First-principles data

AlB$_{3}$N$_{4}$ [P3m1, no. 156], +2% (11$\bar{2}$0) biaxial strain | PET-MAD-S 1.6 (machine-learned potential) | average volume per atom 7.3 A^3/atom
Pb$_{5}$Zr$_{3}$Ti$_{2}$O$_{15}$ [R3m, no. 160], -1.2% (0001) biaxial strain | DFT (PBE) | average volume per atom 13.9 A^3/atom